Computed values

Compound; Symmetry; Case; Functional; Remark; Result
amorphous In2O3 (a-In2O3); -; "O atom (bonded to 4 In; 3.33 Å from the defect) at an O vacancy (charge 0; the missing O was bonded to 4 In; nearest metals In at 1.6 Å, In at 2.1 Å, In at 2.1 Å and In at 2.7 Å)"; r2SCAN meta-GGA; "such values missed their lab check; a learned potential made the glass; it may ionize in a larger cell"; "¹⁷O quadrupole coupling constant (C_Q) 1.80 MHz; asymmetry parameter η of the electric field gradient tensor 0.27"
monoclinic Ga2O3; C2/m; decohesion between adjacent (-111) planes, isostructural with β-Ga2O3, a > c > b, 104° between a and c, split at a 0.30 Å gap between atomic planes, exposing oxygen on each side; r2SCAN meta-GGA; -; "energy per unit area to pull the two half-crystals rigidly apart by 0.15 Å 0.189 J m⁻²; energy per unit area to pull the two half-crystals rigidly apart by 0.3 Å 0.607 J m⁻²; energy per unit area to pull the two half-crystals rigidly apart by 0.45 Å 1.105 J m⁻²; energy per unit area to pull the two half-crystals rigidly apart by 0.6 Å 1.602 J m⁻²; energy per unit area to pull the two half-crystals rigidly apart by 0.8 Å 2.200 J m⁻²; energy per unit area to pull the two half-crystals rigidly apart by 1.05 Å 2.802 J m⁻²"
gaseous ReCl3⁻; -; anion of: rhenium trichloride; ωB97M-V//ωB97X-D3(BJ); "a ground state's spin is unsure; the ion may have a lower form"; spin multiplicity of the ground state 6
Mo(110) with adsorbed BCl; -; -; optB88-vdW//rev-vdW-DF2; the same calculation in rev-vdW-DF2 missed its lab check; energy of formation from BH3(g), HCl(g) and H2(g) -2.33 eV